Calculated properties

Compound, Space group, Case, Theory, Remark, Result
Pt2NCl, P-4m2, +0.8% biaxial strain in the (001) plane, DFT-PBEsol, -, strain energy 0.810 meV per atom; ⟨σ_∥⟩ (tension positive) 1.171 GPa
MgCd2SeTe2, Cm, +1.5% uniaxial strain parallel to [010], MACE-MPA-0+D3(BJ) (machine-learned potential), -, strain energy 0.745 meV per atom; uniaxial stress σ (positive in tension) 0.489 GPa
W5Mo2, Fmmm, "+3% biaxial strain in the (001) plane, other dimensions held", EAM (force field), -, strain energy 56.78 meV per atom; ⟨σ_∥⟩ (tension positive) 17.77 GPa
LiFe6Ge3Si, R3m, -3.6% uniaxial strain parallel to [0001], revTPSS, doubtful: it includes the strain energy of another functional's geometry, strain energy 5.481 meV per atom